Formula; Symmetry; Case; Theory; Remark; Result; measured
V4Cr; R-3m; +1.5% shear strain between [11-20] and [0001]; MACE-MPA-0 (machine-learned potential); -; "elastic strain energy 0.727 meV/atom; τ_shear 1.199 GPa"; -
LiLa₂CuO₂S₂; P4̄m2; +0.8% (100) biaxial strain; DFT (PBEsol); -; "wavenumber of the lowest-lying optical phonon at the Brillouin zone centre (negative if imaginary) 69.16 1/cm; mean high-frequency relative permittivity 6.529; mean long-wavelength refractive index 2.555"; -
ordered Hg₀.₂Zn₀.₈Te₀.₆S₀.₄; P1; -; DFT (r2SCAN); -; "longitudinal sound velocity v_l (polycrystalline) 3.915 km s⁻¹; polycrystalline transverse sound velocity 2.081 km s⁻¹; Θ_D (elastic) 234.4 K"; -
BeZn2SSe2; Imm2; -; PET-OMat-S+D3(BJ) (machine-learned potential); without LO-TO splitting; highest-frequency Γ mode without LO–TO splitting 534 1/cm; -
gold copper titanium sulfide (Au₂Cu₂TiS₄); I4̄2m; -; hybrid DFT (HSE06); -; E_form -0.54 eV/atom; -
SnHfO3; P21/m; -; PET-OMAD-S (machine-learned potential); without LO-TO splitting; highest-frequency Γ mode without LO–TO splitting 657 1/cm; -
Ba₂CrNbSO₅; I4mm; -; hybrid DFT (HSE06); not the ground state; magnetic moment 0.30 Bohr magnetons per atom; -
Mg-Co-Ga compound Mg₃Co₂Ga; P4/mmm; -; HSE03; doubtful: it relaxed to a cell whose proportions differ from the given one's by over 8%; "DOS near E_F (about ±0.2 eV) 0.333 states/eV per atom; spin polarization near E_F -5.18 %; maximum site-projected spin moment 1.929 Bohr magnetons"; -
yttrium hafnium arsenide (Y₂HfAs₃); P3̄m1; -; DFT (r2SCAN); -; ρλ along the c-axis 44.35 10⁻¹⁶ Ω m²; -
TlBi; P4/mmm; -; DFT (PBEsol); -; bulk elastic modulus 44 GPa; -
Cu₂InAlOSe₃; P1; -; GW (G0W0 from HSE06); -; computed band gap 0.90 eV; -
BiPTe2IBr; Pm; -; r²SCAN+D3(BJ); -; avg. distance from Br to its 3 NNs 3.052 Å; -
tetragonal Cu₂HgI₄; -; under uniaxial strain of -3% in the [001] direction; DFT (LDA); without LO-TO splitting; highest-frequency Γ mode without LO–TO splitting 159 1/cm; -
ordered GaP₀.₅As₀.₂₅Sb₀.₂₅; P3m1; under uniaxial strain of -1% in the [11̄00] direction; SG4; -; volume per atom 22.5 Å³/atom; -
AlB7N8; P3m1; -0.5% biaxial strain in the (0001) plane; GFN1-xTB (tight binding); -; "elastic strain energy 0.862 meV/atom; average of the two in-plane principal stresses (tension taken as positive) -4.264 GPa"; -
A15 Nb; -; -; MS-B86bl; -; computed band gap 0.00 eV; Nb (Im-3m): band gap = 0 eV (a metal, no gap)
silver aluminum tin sulfide (AgAlSnS₄); I4̄; -0.8% (001) biaxial strain; DFT (r2SCAN); -; "elastic strain energy 0.300 meV/atom; average of the two in-plane principal stresses (tension taken as positive) -0.250 GPa"; -
molybdenum tin lead oxide (Mo₂SnPbO₈); P2₁; -; DFT (PBEsol); -; "mean high-frequency relative permittivity 4.582; mean long-wavelength refractive index 2.140"; -
ordered HgS₀.₂Se₀.₈; R3m; -; DFT (PBEsol); -; E_form -0.20 eV/atom; -
Cu₃AsS₄; P4̄3m; -; hybrid DFT (HSE06); -; E_form -0.28 eV/atom; Cu3AsS4 (phase not stated): formation enthalpy = -172.2 kJ/mol (298 K, EMF)
Sr-Mg-Au compound Sr₂MgAu; Amm2; -; PET-OMat-S (machine-learned potential); without LO-TO splitting; highest-frequency Γ mode without LO–TO splitting 202 1/cm; -
W-Pd compound WPd₄; I4/m; -; DFT (r2SCAN); -; DOS near E_F (about ±0.4 eV) 0.645 states/eV per atom; -
titanium tin selenide (TiSnSe₄); P3̄m1; -; LDA+SOC; -; DOS near E_F (about ±0.2 eV) 0.199 states/eV per atom; -
CuPt-ordered Ga₀.₅Al₀.₅As; -; -; DFT (LDA); -; E_form -0.39 eV/atom; -